Computed values

r2SCAN+U predicts that SrCo2GeO6 (R-3c) has a ΔEf of -1.93 eV per atom.

PBEsol+DMFT at 600 K with a fixed double counting, paramagnetic predicts that Ti3Mn3C (Fd-3m) (double counting: fixed, bands: pbesol, kelvin: 600) has a theoretical paramagnetic-phase band gap from dynamical mean-field theory of 0.0 eV, a correlation-induced mass enhancement calculated with DMFT of 2.26, an electronic specific heat coefficient γ per formula unit from dynamical mean-field theory of 53.5 mJ/(mol K²), a largest PM-state long-lived site magnetic moment along one axis calculated with DMFT of 1.45 μB and a largest equal-time local moment ⟨m_z²⟩^(1/2) from dynamical mean-field theory (DMFT) of 2.54 μB.

DFT-r2SCAN predicts that the Nb6Mn6Zn2GeSi3(11-22) surface (P-6) has a surface energy per unit area of 2.02 J/m^2.

DFT-PBEsol gives the Mn-Fe-Ru compound MnFeRu2 (Ama2) a bulk modulus of 239 GPa.